Ca₂AuO₂Br (112̄0) surface (R3̄m, No. 166), 9.4 Å film | r2SCAN+D4 | surface energy 0.83 J/m2